DFT results

According to r2SCAN, Cs2HgPt (P-3m1) has a density of 6.72 g/cm³, an energy above competing phases of -17 meV/atom, a cohesive energy of 2.13 eV/atom and a states at Fermi level of 0.35 per eV per atom.
According to r2SCAN, Cr3In2Mn3 (Amm2) has a density of 6.80 g/cm³, an energy above competing phases of 61 meV/atom, a cohesive energy of 3.08 eV/atom and a states at Fermi level of 0.46 per eV per atom.
At the r2SCAN+U level, CoFO3Ti (Cc) shows a density of 4.57 g/cm³ and an energy above competing phases of 83 meV/atom.
At the r2SCAN level, MoSi4W19 (P4/mmm) shows a density of 16.77 g/cm³, an energy above competing phases of 2 meV/atom, a cohesive energy of 7.42 eV/atom and a states at Fermi level of 0.30 per eV per atom.